compound, space group, experiment, method, remark, result
PtSe6Ti3, "R-3, no. 148", -, r2SCAN meta-GGA, -, selenium electric field gradient (Vzz) 16.0 ×10²¹ V/m²; Se-site field-gradient asymmetry parameter 0.02
PdGeS3, C2/m, -, r²SCAN+rVV10 shifted to the HSE06 gap, -, n(0) 2.70; electronic contribution to the dielectric constant 7.30; n(589 nm) 2.97; long-wavelength refractive-index anisotropy 0.447; 589 nm birefringence 0.545; direct absorption edge (α = 1 μm⁻¹) 2.60 eV
Cr3SiTa2, "P63/mmc, no. 194", -, r2SCAN meta-GGA, -, intraband plasma frequency 2.54 eV; rms Fermi velocity ⟨v_F²⟩^(1/2) 3.32 ×10⁵ m/s; product of resistivity and mean free path 26.6 ×10⁻¹⁶ Ω m²; lowest free-carrier plasma energy 2.52 eV; ħω_p (max) 2.57 eV; ρλ product along the best axis 24.3 ×10⁻¹⁶ Ω m²
Am2O2Pb, "I4/mmm, no. 139", -, r2SCAN meta-GGA, -, N(EF) with SOC 1.27 per eV per atom
AgCZr2, "Cmcm, no. 63", -, r2SCAN meta-GGA, -, absorption cross section per unit volume of a small sphere in water from 400 to 700 nm 18 μm²/μm³; absorption cross section per unit volume of a small sphere in water from 700 to 1350 nm 5.8 μm²/μm³
Nb2NiRuSn2, "I-42d, no. 122", -, r2SCAN meta-GGA, -, effective mass of electrons in the (001) plane 0.65 mₑ; conduction-band effective mass along c 1.4 mₑ
AsGe2Rh5, "Pbam, no. 55", -, HSE06 hybrid DFT, -, computed Eg 0.0 eV
MnS6Sn3, "P21/m, no. 11", -, r2SCAN meta-GGA, -, Curie-Weiss temperature θCW -242 K
Ga2RhY, "Cmcm, no. 63", -, r2SCAN meta-GGA, -, ⟨V_Bader⟩(Y) 15.2 Å³; ⟨V_Bader⟩(Rh) 21.8 Å³; ⟨V_Bader⟩(Ga) 17.7 Å³
Cu3Ni, "Pm-3m, no. 221", "Cu0.75Ni0.25 (alloy, Fm-3m): band gap 0 eV (metallic, no gap)", r2SCAN meta-GGA, -, computed Eg 0.0 eV
Pt2ScY, "P21/m, no. 11", -, r2SCAN meta-GGA, -, nearest-neighbour Sc–Pt distance 2.64 Å; nearest-neighbour Y–Pt distance 2.91 Å
CdCuRbSe2, "Cmme, no. 67", -, r²SCAN+rVV10, -, electron effective mass along [010] 0.22 mₑ; effective mass of electrons along the crystallographic a axis 0.34 mₑ; conduction-band effective mass along c 0.37 mₑ
Au5GaSn, P4/mmm, -, r2SCAN meta-GGA, -, atomic volume 19 Å3/atom
AuZnIn, F-43m, -, r2SCAN meta-GGA, "metallic, and in good metals electrons carry most of the heat", carrier thermal conductivity at 300 K according to the Wiedemann–Franz law 95 W/(m K); K/μ 5.82; longitudinal speed of sound 3.26 km s⁻¹; shear sound velocity 1.22 km s⁻¹; average speed of sound 1.38 km s⁻¹; θD 149 K; amorphous limit of the lattice thermal conductivity 0.42 W/(m K)
α-eucryptite (AlLiO4Si), "R3, no. 146", AlLiO4Si (eucryptite): density 2.66 g/cm³, r2SCAN meta-GGA, -, hull distance 0.0 meV atom⁻¹; cohesive energy per atom 6.07 eV atom⁻¹; volumetric mass density 2.67 g/cc
Li3AlSiO5, Pna21, -, r²SCAN shifted to the HSE06 gap, -, direct absorption edge (α = 1 μm⁻¹) 7.28 eV; computed onset energy in excess of the band gap Eg 0.49 eV; direct absorption edge (α = 10 μm⁻¹) 8.29 eV; direct absorption coefficient at 589 nm 0.00 per μm; limiting efficiency of a 0.5-micrometre-thick solar cell based on the direct absorption spectrum 0.0 %
AsLa4S3, "Pm-3m, no. 221", -, r²SCAN+rVV10, -, nearest-neighbour La–As distance 2.98 Å; nearest-neighbour La–S distance 2.98 Å
Bi2In3Mg, "I41/amd, no. 141", -, r²SCAN+rVV10, -, interband ε2 at 3 eV 14; interband ε2 at 5 eV 3.5
O6TeVZn, "C2/c, no. 15", -, r2SCAN meta-GGA, -, modulus of the vanadium nuclear quadrupole coupling e²Qq/h 6.00 MHz; highest V NQR frequency 1.28 MHz; tellurium electric field gradient (Vzz) -8.90 ×10²¹ V/m²; Te-site field-gradient asymmetry parameter 0.43
AuBaZn, "Immm, no. 71", -, r2SCAN meta-GGA, -, interband ε2 at 3 eV 3.7; interband ε2 at 5 eV 5.0
Br2Cl6Ga2Mn, "C2/m, no. 12", -, r²SCAN+U+rVV10, -, nearest-neighbour Ga–Cl distance 2.21 Å; nearest-neighbour Ga–Br distance 2.27 Å; nearest-neighbour Mn–Cl distance 2.55 Å
AsBaPd, "P-6m2, no. 187", -, r²SCAN+rVV10, -, elastic stiffness constant C11 121 GPa; elastic stiffness constant C12 73.5 GPa; elastic stiffness constant C13 36.5 GPa; elastic stiffness constant C33 96.3 GPa; elastic stiffness constant C44 26.7 GPa
O6SbScSr2, "I4/m, no. 87", -, r2SCAN meta-GGA, -, me* 0.62 mₑ
Mo5Nb6W, "Immm, no. 71", -, r2SCAN meta-GGA, -, real part of the dielectric constant at a wavelength of 633 nm -3.5; imaginary part of the dielectric function at 633 nm 20